DFT results

Task: estimate the r²SCAN+U result for K2UCl5 (space group Pnma).
Answer: avg. Bader vol. (K) 21.0 Å3, avg. Bader vol. (U) 21.4 Å3 and avg. Bader vol. (Cl) 32.5 Å3

Task: estimate the r2SCAN result for ZrTi2Ni3PdAs4 (space group Pm).
Answer: avg. Bader vol. (Zr) 13.2 Å3, avg. Bader vol. (Ti) 10.5 Å3, avg. Bader vol. (Ni) 12.7 Å3, avg. Bader vol. (Pd) 18.6 Å3 and avg. Bader vol. (As) 20.3 Å3

Q: What does r2SCAN give for Cs3Ag2ZnF9 (space group P4/mmm)?
A: The avg. Bader vol. (Cs) is 29.7 Å3, the avg. Bader vol. (Ag) is 14.5 Å3, the avg. Bader vol. (Zn) is 9.1 Å3 and the avg. Bader vol. (F) is 13.5 Å3.

Q: What does r2SCAN give for Sc5Ge2Te2 (space group Cmce)?
A: The avg. Bader vol. (Sc) is 12.5 Å3, the avg. Bader vol. (Ge) is 29.5 Å3 and the avg. Bader vol. (Te) is 38.0 Å3.

Task: estimate the r2SCAN result for ScRuP (space group Pnma).
Answer: avg. Bader vol. (Sc) 10.2 Å3, avg. Bader vol. (Ru) 17.9 Å3 and avg. Bader vol. (P) 17.0 Å3

Q: What does r²SCAN+rVV10 give for ordered Ba0.75Sr0.25Cu (space group P3m1)?
A: The avg. Bader vol. (Ba) is 43.9 Å3, the avg. Bader vol. (Sr) is 38.5 Å3 and the avg. Bader vol. (Cu) is 24.8 Å3.

Task: estimate the r²SCAN+U result for Sr2YMn2AlO7 (space group Ima2).
Answer: avg. Bader vol. (Sr) 17.1 Å3, avg. Bader vol. (Y) 12.8 Å3, avg. Bader vol. (Mn) 10.7 Å3, avg. Bader vol. (Al) 3.6 Å3 and avg. Bader vol. (O) 15.3 Å3

Task: estimate the r2SCAN result for Mg2Zr2Pt3 (space group R3m).
Answer: avg. Bader vol. (Mg) 5.9 Å3, avg. Bader vol. (Zr) 14.4 Å3 and avg. Bader vol. (Pt) 30.4 Å3

Q: What does r²SCAN+rVV10 give for CsRbCdCl4 (space group I4mm)?
A: The avg. Bader vol. (Cs) is 37.7 Å3, the avg. Bader vol. (Rb) is 29.6 Å3, the avg. Bader vol. (Cd) is 15.2 Å3 and the avg. Bader vol. (Cl) is 33.0 Å3.

Q: What does r2SCAN give for BaCoRuAs2 (space group I-4m2)?
A: The avg. Bader vol. (Ba) is 26.1 Å3, the avg. Bader vol. (Co) is 13.2 Å3, the avg. Bader vol. (Ru) is 18.1 Å3 and the avg. Bader vol. (As) is 22.6 Å3.

Task: estimate the r2SCAN result for Mg4Rh2GaSi (space group P-6m2).
Answer: avg. Bader vol. (Mg) 6.7 Å3, avg. Bader vol. (Rh) 34.4 Å3, avg. Bader vol. (Ga) 20.0 Å3 and avg. Bader vol. (Si) 21.6 Å3

Q: What does r2SCAN give for La4AlSi3 (space group Pmm2)?
A: The avg. Bader vol. (La) is 26.3 Å3, the avg. Bader vol. (Al) is 22.9 Å3 and the avg. Bader vol. (Si) is 29.0 Å3.